DFT results

r2SCAN+rVV10//rev-vdW-DF2 predicts that the reaction AlCl3* → AlCl2* + Cl* on Al-terminated θ-CuAl2(001) precovered with 3.8 (Cp) per nm² (1.83 nm² cell) (remark: the same calculation in rev-vdW-DF2 missed its lab check on clean surfaces' barriers; the surface itself rearranges; the layer rearranges into a higher form than its reference, and a lower one may exist; the search may have missed a lower arrangement of the layer; any barrier to entering the layer is left out; only an estimate, as no saddle converged) has a TS energy vs. gas-phase reactant of 0.09 eV.

optB88-vdW//rev-vdW-DF2 gives the reaction Ir(hfac)(CO)2* → Ir(CO)2* + hfac* on Ir(111) precovered with 4.3 C2H5 per nm² (1.61 nm² cell, hfac: hexafluoroacetylacetonate) (remark: the same calculation in rev-vdW-DF2 missed its lab check on clean surfaces' barriers; the barrier may be too high, as the path starts above the reactants' lowest state; any barrier to entering the layer is left out) a TS energy vs. gas-phase reactant of 0.26 eV.

optB88-vdW//rev-vdW-DF2 predicts that adsorbed H₂O₂ → adsorbed OOH + adsorbed H on Rh(111) bearing 2.5 Me-amd ligands per nm² (1.57 nm² cell, Me-amd: N,N'-dimethylacetamidinate) (remark: the same calculation in rev-vdW-DF2 missed its lab check on clean surfaces' barriers; any barrier to entering the layer is left out; a reactant or product has no intact minimum) has a TS energy vs. gas-phase reactant of -0.41 eV.

optB88-vdW//rev-vdW-DF2 gives the reaction MoO2Br2* → MoOBr2* + O* on Mo(321) precovered with 16.2 B per nm² (1.11 nm² cell) (remark: the same calculation in rev-vdW-DF2 missed its lab check on clean surfaces' barriers; the barrier may be too high, as the path starts above the reactants' lowest state; the surface itself rearranges; the layer rearranges into a higher form than its reference, and a lower one may exist; the search may have missed a lower arrangement of the layer; a lower path, on which other bonds change too, may exist; further bonds break past the saddle) a TS energy vs. gas-phase reactant of -2.52 eV and a transition-state energy relative to that on the clean surface, both referenced to the gas phase of 3.63 eV.

RPBE//rev-vdW-DF2 predicts that the reaction Ru(cymene)(chd)* → Ru(cyclo[CH2CHCHCHCHCH])(cymene)* + H* on Ru(10-15) precovered with 5.9 O per nm² (1.69 nm² cell, chd: 1,3-cyclohexadiene, cymene: p-cymene) (remark: the barrier may be far too high, as the path may not begin at the reactant's lowest pose; the layer rearranges into a higher form than its reference, and a lower one may exist; the search may have missed a lower arrangement of the layer) has a TS energy vs. gas-phase reactant of 1.30 eV.

RPBE//rev-vdW-DF2 gives the decomposition of SiH₂I₂* into SiH₂I* and I* over Si-terminated C54 TiSi₂(111) with N(CH₃)₂ preadsorbed at 3.7 × 10¹⁴ cm⁻² (1.36 nm² surface supercell) (remark: the layer rearranges into a higher form than its reference, and a lower one may exist; any barrier to entering the layer is left out) a TS energy vs. gas-phase reactant of 1.80 eV.

rev-vdW-DF2 predicts that the reaction Co(tmeda)Cl2* → Co(CH3N(CH2)CH2CH2N(CH3)CH3)Cl2* + H* on Si-terminated CoSi2(111) precovered with 8.1 H per nm² (1.49 nm² cell, tmeda: tetramethylethylenediamine) (remark: this method missed its lab check on clean surfaces' barriers; the layer has a lower arrangement that the search missed; the barrier may be far too high, as the path may not begin at the reactant's lowest pose) has a TS energy vs. gas-phase reactant of -0.08 eV.

r2SCAN+rVV10//rev-vdW-DF2 predicts that the surface reaction WO₂Cl₂* → WO₂Cl* + Cl* on silicon-terminated tetragonal WSi₂(112) precovered with 4.8 CH₃/nm² (1.24 nm² surface supercell) (remark: the same calculation in rev-vdW-DF2 missed its lab check on clean surfaces' barriers; the barrier may be far too high, as the path may not begin at the reactant's lowest pose; the saddle has no imaginary mode on a rigid slab; the surface itself rearranges; the layer rearranges into a higher form than its reference, and a lower one may exist) has a TS energy vs. gas-phase reactant of -0.03 eV and a transition-state energy relative to that on the clean surface, both referenced to the gas phase of 2.51 eV.